Computed values

Within BEEF-vdW, ZrPdAg2 (I4/mmm, #139) is found to have a formation energy of -0.21 eV per atom.

Within mBEEF, TiPtRhZn (I-4m2) (remark: doubtful: it includes the strain energy of another functional's geometry) is found to have a formation energy of -0.92 eV per atom.

Within hybrid DFT (HSE06), KMg4Bi3 (R-3m) is found to have a formation energy of -0.43 eV per atom.

Ge3Sn (P-6m2, #187) was studied in DFT (r2SCAN), where its formation energy equals 0.06 eV per atom.